{"compound": "CaLaYAg", "space_group": "P4mm", "method": "r2SCAN+D3(BJ)-ATM", "formation energy per atom [eV/atom]": -0.12}